Computed values

compound	symmetry	functional	result
K2NaPbF8	P2/m, monoclinic	DFT (r2SCAN)	electron effective mass 13.00 m_e
RbMnPaS3	Cmcm, orthorhombic	r2SCAN+rVV10	states at the Fermi level 0.11 per eV per atom